{"formula": "WMo", "sg": "Fd-3m", "xc": "r2SCAN", "net magnetization [μB/atom]": 0.0}